{"compound": "HfSiO4", "space_group": "I41/amd", "system": "V_{Hf}-P_{Si} complex, lowest formation energy configuration for each q", "method": "DD-r2SCAN", "remark": "not checked against measurements", "lowest eigenvalue of the elastic dipole tensor in charge state -1, with the Fermi level at the VBM (positive for lattice expansion) [eV]": -2.3, "elastic dipole tensor, middle principal component, q = -1, E_F at VBM, positive if the defect expands the lattice [eV]": 6.3, "highest elastic dipole principal value for the defect with charge -1, Fermi level at the top of the valence band (expansion positive) [eV]": 11.2}
{"compound": "transition state of fluorine in-diffusion at the Ni–Si-terminated NiSi(010) surface", "system": "axes b < a < c, 1.7 F atoms/nm², between its most stable site on the surface and that up to 2.15 Å deep", "method": "rev-vdW-DF2", "remark": "rough, as the saddle is mainly a motion of other atoms; the saddle leads to a state with a displaced host atom", "lower of the two F vibrational frequencies perpendicular to the path (host atoms fixed) [1/cm]": 182, "higher of the two F vibrational frequencies perpendicular to the path (host atoms fixed) [1/cm]": 352}
{"compound": "interstitial O near the interface of amorphous Al2O3 on amorphous InGaZnO4", "system": "0.9 Å into the amorphous Al2O3 from interface 2, bonded to 2 O at charge +2, bonded to 3 Al at charge -2, Fermi level at the VBM of amorphous InGaZnO4, against O2 molecules", "method": "HSE", "remark": "one site in one model; not checked against measurements", "formation energy for a defect charge of -1 [eV]": 3.61, "formation energy for a defect charge of -2 [eV]": 5.43}
{"compound": "wurtzite GaN", "space_group": "P63mc", "system": "Mg_{Ga}-Fe_{Ga} complex, charge -1, spin 5/2, about Cs symmetry, nucleus: Fe with 4 N at 1.92 to 1.98 Å, part of the defect and with the most spin", "method": "HSE", "remark": "transition-metal guests' couplings missed their lab check; the orbital term is left out, and may be large", "⁵⁷Fe hyperfine principal value of smallest magnitude [MHz]": -15.1, "⁵⁷Fe hyperfine coupling constant A_2 (principal values A_1, A_2, A_3 in order of magnitude) [MHz]": -15.2, "largest-magnitude principal component of A(⁵⁷Fe) [MHz]": -15.6, "core-electron contribution to the iron-57 contact hyperfine constant [MHz]": -27.2}
{"compound": "wurtzite AlN", "space_group": "P63mc", "system": "Sc_{Al}-Hf_{Al} complex, charge 0, spin 1/2, about C1 symmetry, nucleus: Al with 4 N at 1.84 to 1.91 Å, 3.14 Å from the atom with the most spin", "method": "r2SCAN on HSE06 geometries", "remark": "the isotropic part lacks core polarization", "a_iso(²⁷Al) [MHz]": 17.3, "²⁷Al anisotropic hyperfine constant b (A∥ = a + 2b) [MHz]": 0.82}
{"compound": "reaction AlH3(N(CH3)3)* → AlH2(N(CH3)3)* + H* on Al-terminated RuAl(100) precovered with 2.5 (EtCp) per nm²", "system": "surface cell area 1.61 nm²", "method": "rev-vdW-DF2", "remark": "this method missed its lab check on clean surfaces' barriers; the layer rearranges into a higher form than its reference, and a lower one may exist; the search may have missed a lower arrangement of the layer; any barrier to entering the layer is left out", "apparent activation barrier, referenced to the gas-phase reactant [eV]": -0.15}
{"compound": "amorphous indium gallium zinc oxide with an atomic ratio of In:Ga:Zn = 3:2:1", "system": "In atom (bonded to 5 O; 3.93 Å from the defect) at an O vacancy (charge 0; the missing O was bonded to 3 In and 1 Ga; nearest metals Ga at 1.6 Å, In at 2.0 Å, In at 2.6 Å, In at 2.6 Å and In at 3.6 Å)", "method": "r²SCAN", "remark": "such values missed their lab check, which had only other elements; a learned potential made the glass", "¹¹⁵In quadrupolar coupling constant C_Q [MHz]": -275, "EFG tensor asymmetry": 0.58}
{"compound": "Ba-doped Sr5Ti4O13 (Ruddlesden-Popper phase, 1 Sr replaced per 2 formula units)", "system": "stress-free, space group Amm2, the ideal Ruddlesden-Popper cell's axes a ≤ b", "method": "r2SCAN+rVV10", "remark": "not checked against measurements; its symmetry isn't settled", "lattice constant a [angstrom]": 3.906, "b lattice parameter [angstrom]": 3.906, "lattice parameter c [angstrom]": 35.954, "formula unit volume V_fu [Å^3]": 274.23, "avg. ∠M–X–M (X = anion linking MX₆ octahedra) [°]": 179.0}
{"compound": "cubic GaAs", "system": "Ti_{i} center, charge +1, spin 3/2, about Td symmetry, nucleus: As with 4 Ga at 2.46 to 2.53 Å and 1 Ti at 2.85 Å, 2.85 Å from the atom with the most spin, mean of 6 alike", "method": "PBEsol on HSE06 geometries", "quadrupole coupling constant e²qQ/h of ⁷⁵As [MHz]": -13.4, "atomic spin population (Voronoi partitioning) [electrons]": 0.088}
{"compound": "AlOs", "space_group": "Pm-3m", "system": "Hf_{Al} center", "method": "r²SCAN", "Bader charge on Hf [e]": 1.70, "atomic magnetic moment of hafnium [μB]": 0, "defect relaxation volume [Å^3]": 8.1, "minimum Hf-Os distance [angstrom]": 2.68, "minimum Hf-Al distance [angstrom]": 3.00}
{"compound": "amorphous In-Zn-O with In:Zn = 1:5", "system": "Zn atom (bonded to 5 O; 3.30 Å from the defect) at interstitial H (charge -1; as H on metal; nearest metals Zn at 1.7 Å, Zn at 1.7 Å, Zn at 1.7 Å, Zn at 3.3 Å and Zn at 3.4 Å)", "method": "r²SCAN", "remark": "not checked against measurements; a learned potential made the glass; usually not the lowest form at this charge; without the cell's charged background, about 0.2 eV higher per unit of positive charge; with the core hole its sign may differ", "initial-state ΔBE(Zn 1s) vs. the Zn mean in the defect-free film [eV]": -0.09, "initial-state Zn 1s core-level binding energy shift relative to the same atom in the defect-free structure [eV]": 0.03}
{"compound": "rutile (TiO2)", "system": "Rh_{Ti} center", "method": "HSE", "300 K emission peak width (FWHM) for capture of a CBM electron by the 0 charge state [eV]": 0.60}
{"compound": "the reaction cyclo[C(O)CHCH2CHCHCHCHCH]* → cyclo[CCHCH2CHCHCHCHCH]* + O* on Rh(100)", "method": "rev-vdW-DF2", "remark": "this method missed its lab check", "energy barrier for the surface reaction from the adsorbed initial state [eV]": 1.39}
{"compound": "amorphous In-Ga-Zn oxide (In:Ga:Zn = 1:2:1)", "system": "Zn atom (bonded to 4 O; 3.19 Å from the defect) at interstitial H (charge -1; as H on metal; nearest metals Ga at 1.6 Å, Ga at 2.7 Å, Ga at 2.9 Å, Zn at 3.2 Å and Zn at 3.4 Å)", "method": "HSE06 on r2SCAN geometries", "remark": "such values missed their lab check; a learned potential made the glass; usually not the lowest form at this charge", "QCC C_Q for Zn-67 [MHz]": -23.3}
{"compound": "amorphous In-Ga-O with In:Ga = 1:5", "system": "O atom (bonded to 3 Ga; 3.85 Å from the defect) at interstitial H (charge -1; as a hydroxyl; nearest metals Ga at 2.4 Å, Ga at 2.5 Å, Ga at 2.5 Å, Ga at 2.7 Å and Ga at 2.8 Å)", "method": "LAK on r2SCAN geometries", "remark": "such values missed their lab check; a learned potential made the glass; metals trap two of the electrons, and in HSE06 such forms are almost never as stable as charge +1", "nuclear quadrupole coupling constant C_Q of ¹⁷O [MHz]": 4.89}
{"compound": "Si-I", "system": "Te_{Si}-Sn_{Si} complex, lowest formation energy configuration for each q", "method": "r²SCAN", "lowest eigenvalue of the elastic dipole tensor in charge state +1, with the Fermi level at the VBM (positive for lattice expansion) [eV]": 11.2, "elastic dipole tensor, middle principal component, q = +1, E_F at VBM, positive if the defect expands the lattice [eV]": 16.0, "highest elastic dipole principal value for the defect with charge +1, Fermi level at the top of the valence band (expansion positive) [eV]": 16.0}
{"compound": "interstitial H near the interface of HfO2 on Ge(001)", "system": "0.5 Å into the Ge from interface 2, the lower (001) face of Ge against HfO2, bonded to 1 O at charge +1, bonded to 1 O at charge -1, Fermi level at the VBM of Ge, against H2 molecules", "method": "HSE", "remark": "one site in one model; the H stays a proton, with its electrons on the stack's own atoms; its depth differs with its charge; not checked against measurements", "formation energy for a defect charge of -1 [eV]": 0.19}
{"compound": "gas-phase dissociative electron attachment e⁻ + SeMe(NEt2) → Se(NEt2)⁻ + CH3", "method": "r2SCAN-D4//ωB97X-D3(BJ)", "remark": "not checked against measurements", "thermodynamic threshold (T = 0 K) [eV]": 0.55}
{"compound": "amorphous In-Ga-O with In:Ga = 2:1", "system": "O atom (bonded to 3 In and 1 Ga at 2.14 to 2.29 Å), defect-free, melt-quenched sample 3", "method": "LAK on r2SCAN geometries", "remark": "such values missed their lab check; a learned potential made the glass", "nuclear quadrupole coupling constant C_Q of ¹⁷O [MHz]": 2.60}
{"compound": "ferroelectric TaLiO3", "system": "Rh_{Ta} center", "method": "HSE", "remark": "this charge state isn't settled", "shortest Rh–O bond length, q = 0 [angstrom]": 1.81, "magnitude of the Rh displacement from its lattice site for defect charge 0 [angstrom]": 0.05, "shortest Rh–O bond length, q = -1 [angstrom]": 1.93, "magnitude of the Rh displacement from its lattice site for defect charge -1 [angstrom]": 0.08, "shortest Rh–O bond length, q = -2 [angstrom]": 2.01, "magnitude of the Rh displacement from its lattice site for defect charge -2 [angstrom]": 0.11}
{"compound": "one Cd atom on free-standing monolayer 1H-MoSe2 with one Se vacancy in the upper face", "system": "where it lands from above", "method": "r2SCAN+rVV10", "remark": "this method missed its lab check", "height above the mid-plane of the sheet [angstrom]": 2.00}
{"compound": "fluorite CaF2", "system": "H_{i} center, spin-polarized, total moment 0 μB at charge state +1 and 1 μB at charge state 0", "method": "HSE", "remark": "one charge is never the lowest (negative U); one vibration describes it poorly; such values missed their lab check", "Huang–Rhys S of the final charge state +1 after a vertical transition at the geometry of charge state 0": 87, "effective phonon energy at charge +1, +1/0 configuration coordinate [meV]": 70, "effective phonon energy at charge 0, +1/0 configuration coordinate [meV]": 41}
{"compound": "amorphous indium gallium zinc oxide with an atomic ratio of In:Ga:Zn = 5:1:6", "system": "In atom (bonded to 6 O at 2.07 to 2.34 Å), defect-free, melt-quenched sample 7", "method": "LAK on r2SCAN geometries", "remark": "such values missed their lab check, which had only other elements; a learned potential made the glass", "¹¹⁵In quadrupolar coupling constant C_Q [MHz]": 185}
{"compound": "wurtzite AlN with Ga on 4.17% of the cation sites and La on 4.17% of the cation sites", "system": "stress-free, one quasi-random Al44Ga2La2N48 cell, lowest unconstrained path found for polarization reversal in 48 formula units", "method": "r²SCAN", "remark": "not checked against measurements", "energy barrier for polarization reversal [meV per formula unit]": 78.1}